Calculated properties

Neutral V_O (site 2 of 2) in HfZrTi2O8 (hafnium zirconium titanium oxide) (I-4, No. 82) (pure-element reservoirs, 24-atom supercell) was studied in r²SCAN (remark: doubtful: it includes the strain energy of another functional's geometry), where its formation energy E_f equals 6.03 eV.